Simulation summary

At the PET-OMAD-S (machine-learned potential) level, Cd$_{2}$GeSiN$_{4}$ (P2$_{1}$) (remark: without LO-TO splitting) shows a highest-frequency Γ mode without LO–TO splitting of 892 cm^-1.

At the PET-OMat-S (machine-learned potential) level, Zr$_{4}$Nb$_{2}$C$_{3}$N$_{3}$ (P$\bar{3}$m1) shows a V/N of 12.1 Å3/atom.